First-principles data

alpha-aluminium oxide [R3̄c], Hf(Al)-Mg(Al) associate, charge -1, spin 1/2, about C3 symmetry, nucleus: Al with 6 O at 1.86 to 1.99 Å, 3.73 Å from the atom with the most spin / PBEsol on HSE06 geometries / quadrupole coupling eQVzz/h of ²⁷Al 2.48 MHz / net spin on the atom (in its Voronoi cell) 0.017 electrons
wurtzite aluminium nitride [P6₃mc], Ge(Al)-Ti(Al) associate, charge -1, spin 1/2, about Cs symmetry, nucleus: Al with 4 N at 1.80 to 1.91 Å, 3.05 Å from the atom with the most spin, mean of 2 alike / HSE06 / quadrupole coupling eQVzz/h of ²⁷Al -6.52 MHz / field-gradient asymmetry η 0.73 / net spin on the atom (in its Voronoi cell) 0.002 electrons